{"formula": "monoclinic ordered Cs₀.₄Li₀.₆At", "sg": "C2/m", "case": "Mn on the Li site (Mn_Li) (6-fold site), 1/9 substitution", "xc": "PBEsol", "remark": "doubtful", "ΔE_sub [eV]": 3.77}
{"formula": "RbSrCl3", "sg": "Pnma", "xc": "r2SCAN", "atomic volume [Å3/atom]": 33.5}
{"formula": "tetragonal Sr₂AlO₄", "sg": "I4/mmm", "case": "(100) surface plane, 9.4 Å thick", "xc": "BLYP", "D(E) averaged from about 0.2 eV below to about 0.2 eV above EF [states/eV per atom]": 0.932}
{"formula": "rhombohedral La₂PtAl₆Si₄", "sg": "R3̄m", "case": "(101̄1) surface plane, 3.6 Å thick", "xc": "PBEsol", "electron work function [eV]": 4.11}
{"formula": "monoclinic MgZn₂HgSTe₃", "sg": "Pm", "xc": "HSE06", "CBM effective mass [mₑ]": 0.13}
{"formula": "Ta2W2Se7Te", "sg": "Pm", "xc": "rev-vdW-DF2", "D(E) averaged from about 0.4 eV below to about 0.4 eV above EF [states/eV per atom]": 0.489}
{"formula": "orthorhombic Zr₃Ti₅Au₂Ag₂", "sg": "Imm2", "xc": "TM", "calculated VBM–CBM gap [eV]": 0.00}
{"formula": "monoclinic Gd₂SiO₅", "case": "N on the O site (N_O) (site 2 of 5), 1/20 substitution", "observed": "undoped Gd2SiO5 (monoclinic, P21/c): band gap = 5.95 eV (single crystal)", "xc": "PBEsol", "remark": "doubtful", "calculated largest energy gap near the Fermi level [eV]": 1.975, "calculated ε(lowest unoccupied) − ε(highest occupied) [eV]": 0.328}
{"formula": "Sr2RuGa3", "sg": "P63/mmc", "case": "neutral Sr vacancy, 36-atom cell", "xc": "r2SCAN", "D(E) averaged from about 0.4 eV below to about 0.4 eV above EF [states/eV per atom]": 0.546}
{"formula": "Mg6ZnGa", "sg": "Amm2", "case": "Cd substituting for Ga, 1 in 8", "xc": "BEEF-vdW", "remark": "doubtful: it includes the strain energy of another functional's geometry", "ΔE_sub [eV]": -0.01}
{"formula": "trigonal Hf₂TaC₂N", "sg": "P3m1", "case": "(112̄0) surface plane, 8.0 Å thick", "xc": "PBEsol", "surface energy per unit area [J m-2]": 3.42}
{"formula": "Cu6Zn", "sg": "R-3", "case": "(10-11) surface, 4.2 Å film", "xc": "HSE06", "electron work function [eV]": 3.99}